Computed values

Compound, Symmetry, System, Functional, Isotropic ¹⁷O hyperfine coupling a [MHz], Axial ¹⁷O hyperfine coupling b (A∥ = a + 2b) [MHz], Quadrupole coupling eQVzz/h of ¹⁷O [MHz], Net spin on the atom (in its Voronoi cell) [electrons]
quartz (silica), P3221, "Zn_{Si} center, charge -1, spin 1/2, about C2 symmetry, nucleus: O with 2 Si at 1.61 to 1.63 Å, 2.56 Å from the atom with the most spin, mean of 2 alike", PBEsol on HSE06 geometries, 0.22, -1.56, -4.74, 0.009